First-principles data

Q: What does PBEsol give for PdSrSi3 (No. 107)?
A: The bulk modulus is 97 GPa.

Q: What does PET-OMAD-S (machine-learned potential) give for PtIr3Nb4Ca2 (No. 38)?
A: The bulk modulus is 147 GPa.